Calculated properties

1. beta-cristobalite-type germanium dioxide (space group I$\bar{4}$2d, #122), (110) slab, 9.0 Å thick: SCAN (remark: doubtful: it includes the strain energy of another functional's geometry) surface energy per unit area 1.63 J m⁻²
2. Ti$_{3}$Ta$_{2}$NbRu$_{6}$ (space group I4/mmm, #139), neutral vacancy on the Ti sublattice (VTi) (site 1 of 2), 24-atom supercell, elemental reference states: DFT-r2SCAN ΔE$_{f}$ 1.83 eV
3. D019 WIr3 (space group P63/mmc), Ru substituting for W, 1 in 6: DFT-HSE06 substitution energy E$_{sub}$ 1.96 eV
4. Sc2In2GaN5 (space group C2/m), (110) surface, 12.1 Å film: AM05 (remark: doubtful: it includes the strain energy of another functional's geometry) surface energy per unit area 2.01 J m⁻²